When a Zn atom (neighbours O at 1.97, 2.00 and 2.03 Å; H at 1.62 Å; nearest metal Zn at 2.70 Å; 1.62 Å from the defect) at an O vacancy holding one H (charge -1; as H on metal; the missing O was bonded to 2 In and 2 Zn; nearest metals Zn at 2.1 Å, Zn at 2.2 Å, In at 2.5 Å, In at 2.5 Å and In at 3.2 Å) in indium zinc oxide (amorphous, 2 In per 1 Zn) is calculated with HSE06 ΔSCF on r2SCAN geometries (remark: not checked against measurements; a learned potential made the glass; the structure isn't a minimum in HSE06; it may ionize in a larger cell; metals trap two of the electrons, and in HSE06 such forms are almost never as stable as charge +1; includes a lasting rearrangement of the glass; without the cell's charged background, about 0.2 eV higher per unit of positive charge), the E_B(Zn 2p) − ⟨E_B(Zn 2p, defect-free film)⟩ is 0.41 eV.
We ran LAK ΔSCF on r2SCAN geometries on a Zn atom (neighbours O at 2.01, 2.06, 2.10 and 2.25 Å; H at 1.63 Å; nearest metal Zn at 3.14 Å; 1.63 Å from the defect) at an O vacancy with one H 2.1 Å away (charge -1; as H on metal; the missing O was bonded to 2 In and 2 Zn; the metals nearest to the vacant site are Zn at 1.7 Å, In at 2.0 Å, Zn at 2.3 Å, In at 2.6 Å and Zn at 2.6 Å) in indium zinc oxide (amorphous, 1 In per 3 Zn) (remark: not checked against measurements; a learned potential made the glass; it may ionize in a larger cell; metals trap two of the electrons, and in HSE06 such forms are almost never as stable as charge +1; without the cell's charged background, about 0.2 eV higher per unit of positive charge) and found that its E_B(Zn 2p) − ⟨E_B(Zn 2p, defect-free film)⟩ is -0.23 eV.